DFT results

crystal & system & method & impurity segregation energy (interface minus bulk GaN) [eV] & impurity segregation energy (interface minus bulk Al$_{0.25}$Ga$_{0.75}$N) [eV] & solute energy within Al$_{0.25}$Ga$_{0.75}$N referenced to that within GaN [eV] \\
\hline
Cd-for-Al or Cd-for-Ga substitution at the heterointerface of Al$_{0.25}$Ga$_{0.75}$N on (0001)-oriented GaN & incorporated dose: 2.85x10^14 at/cm2 & r²SCAN & -0.02 & -0.01 & -0.01 \\